## gaseous RuH2Cl2⁺, quartet, rearranged, cation of: dichlorodihydridoruthenium
ωB97X-D3(BJ) results
shortest ruthenium–hydrogen distance: 1.546 angstrom
shortest ruthenium–chlorine distance: 2.121 angstrom